Calculated properties

DFT-r2SCAN run on monoclinic HfO2 (P21/c), C on O's site next to interstitial Li (remark: C_O–Li_i(+5) may not be converged) finished: E_bind (C_O•••• + Liᵢ• -> (C_O–Liᵢ)•••••, energy cost of separating the pair) = -0.46 eV
PBE0 run on alpha-quartz silicon dioxide (P3₂21), Mg-for-Si substitution paired with a P-for-Si substitution (remark: the host may rearrange around Mg_Si–P_Si(+1); the host may rearrange around Mg_Si(0)) finished: E_bind (Mg_Si× + P_Si• -> (Mg_Si–P_Si)•, energy cost of separating the pair) = 1.06 eV
DFT-HSE06 run on hafnium zirconate (Pc), Ga-for-Hf substitution paired with a Mg-for-Hf substitution, an ordered alloy finished: E_bind (EF = Ev + Eg/2, energy cost of separating the pair) = -0.19 eV
DFT-HSE06 run on monoclinic zirconium oxide, C-for-O substitution paired with a Sr-for-Zr substitution (remark: the host may rearrange around C_O(+4)) finished: E_bind (C_O•••• + Sr_Zr′′ -> (C_O–Sr_Zr)••, energy cost of separating the pair) = 2.30 eV
DFT-r2SCAN run on 4H-carborundum, Ge-for-Si substitution paired with a S-for-C substitution finished: E_bind (Ge_Si× + S_C•• -> (Ge_Si–S_C)••, energy cost of separating the pair) = -0.06 eV, E_bind (Ge_Si× + S_C• -> (Ge_Si–S_C)•, energy cost of separating the pair) = -0.07 eV, E_bind (Ge_Si× + S_C× -> (Ge_Si–S_C)×, energy cost of separating the pair) = -0.07 eV